{"formula": "CaFeP2O7", "sg": "P-1", "xc": "r²SCAN+U and HSE06", "strongest infrared line [cm-1]": 1049, "strongest infrared line's intensity [km/mol]": 1160, "total infrared intensity [km/mol]": 7526, "highest polar longitudinal frequency [cm-1]": 1234}
{"formula": "BaYGe4N7", "sg": "P63mc", "xc": "r2SCAN", "strongest infrared line [cm-1]": 644, "strongest infrared line's intensity [km/mol]": 2499, "total infrared intensity [km/mol]": 14201, "highest polar longitudinal frequency [cm-1]": 861}
{"formula": "orthorhombic CH4CsN3", "sg": "Pnma", "xc": "r²SCAN+rVV10 and r²SCAN", "strongest infrared line [cm-1]": 3353, "strongest infrared line's intensity [km/mol]": 1450, "total infrared intensity [km/mol]": 5421, "highest polar longitudinal frequency [cm-1]": 3444}
{"formula": "Ba(OH)Br·2H2O", "sg": "P4/nmm", "xc": "r²SCAN+rVV10 and r²SCAN", "strongest infrared line [cm-1]": 2766, "strongest infrared line's intensity [km/mol]": 7857, "total infrared intensity [km/mol]": 12805, "highest polar longitudinal frequency [cm-1]": 3839}
{"formula": "monoclinic KBiO2 (potassium bismuth oxide)", "sg": "C2/c", "xc": "r2SCAN", "strongest infrared line [cm-1]": 228, "strongest infrared line's intensity [km/mol]": 1092, "total infrared intensity [km/mol]": 2348, "highest polar longitudinal frequency [cm-1]": 591}
{"formula": "Cd4Te3Se", "sg": "P-43m", "xc": "r²SCAN+rVV10 and r²SCAN", "strongest infrared line [cm-1]": 144, "strongest infrared line's intensity [km/mol]": 722, "total infrared intensity [km/mol]": 1070, "highest polar longitudinal frequency [cm-1]": 182}
{"formula": "monoclinic KYbB4H16", "sg": "C2/c", "xc": "r²SCAN and HSE06", "strongest infrared line [cm-1]": 2299, "strongest infrared line's intensity [km/mol]": 434, "total infrared intensity [km/mol]": 5008, "highest polar longitudinal frequency [cm-1]": 2592}
{"formula": "monoclinic Bi2Se3O10", "sg": "C2/c", "xc": "r2SCAN", "strongest infrared line [cm-1]": 711, "strongest infrared line's intensity [km/mol]": 2476, "total infrared intensity [km/mol]": 11469, "highest polar longitudinal frequency [cm-1]": 914}